DFT results

We ran AM05 on trigonal PbSi5Ge6 in No. 156 (uniaxial strain ∥ [0001]: +3%) and found that its density of states within about 0.4 eV of the Fermi energy is 0.143 states/eV per atom.
When trigonal Al2B2N3As in No. 156 is calculated with PBE+D3, the density of states within about 0.4 eV of the Fermi energy is 0.097 states/eV per atom.
When NbPt6Si6 in P6/mmm (at 10 GPa) is calculated with PBEsol, the density of states within about 0.4 eV of the Fermi energy is 0.490 states/eV per atom.
When rhombohedral Pd3Ni4 in No. 166 (spin polarization neglected) is calculated with PBE (remark: doubtful), the density of states within about 0.4 eV of the Fermi energy is 1.964 states/eV per atom.